First-principles data

Pd2Te3 in R-3m, neutral Pd_Te defect (3-fold site), 35-atom simulation cell, Pd-rich chemical potentials by PET-OMAD-S (machine-learned potential) => ΔE_f 0.29 eV
In3NSb2 in I-4m2, Cd_In defect (next to 4 Sb), 1 in every 15 substituted by r²SCAN+SOC (remark: doubtful: it includes the strain energy of another functional's geometry) => energy of substitution 0.35 eV